First-principles data

BeZnTe2 (Pmc21, No. 26) by r2SCAN -> a-axis length 4.139 angstrom, b-axis length 7.201 angstrom, c 6.843 angstrom, ρ_calc 5.367 g/cm3, ⟨dNN⟩ 2.501 angstrom, mean interatomic distance between tellurium and its 4 nearest neighbouring atoms 2.551 angstrom
In2AlGaTe4 (I-42m, No. 121) by PBEsol -> V/N 28.7 A^3/atom